Computed values

According to HSE06, a Si atom (bonded to 1 H at 1.59 Å and 3 Si at 2.31 to 2.33 Å; bonded to the added H; 7.4 Å into the Si from the interface) at interstitial H (charge +1; 8.3 Å into the Si from the interface) in a stack of Si(001) with an overlayer of SiO2 (model 3) (remark: one small model of the interface) has an IAO partial charge on Si in the ground state of 0.23 e.
At the HSE06 level, a Si atom (bonded to 1 H at 1.48 Å and 3 C at 1.89 to 1.90 Å; 0.7 Å into the 4H-SiC from the interface at the Si face (0001) of 4H-SiC) in a stack of N-incorporated SiO2 on the polar surfaces of 4H-SiC (remark: one small model of the interface) shows an IAO partial charge on Si in the ground state of 0.90 e.